Simulation summary

Crystal; Space group; System; Functional; Remark; Result
ordered Hf0.25Zr0.75; P6_3/mmc, No. 194; +0.8% biaxial strain in the (0001) plane; PET-OMAD-S (machine-learned potential); -; "energy relative to the unstrained cell 1.307 meV/atom; mean in-plane stress, positive in tension 1.188 GPa"
ordered Sn0.5Si0.5O2; I-4m2, No. 119; -; r2SCAN; doubtful: it includes the strain energy of another functional's geometry; formation energy -2.20 eV per atom